Calculated properties

compound; system; method; remark; stable charge state across the a-In₃GaZn₂O₈ band gap [e]
missing O atom with 2 F atoms added, near the boundary of amorphous HfO₂ on amorphous In₃GaZn₂O₈; 0.5 Å into the a-In₃GaZn₂O₈ from interface 2; hybrid DFT (HSE06); "one site in one model; shallow levels aren't counted"; 0.00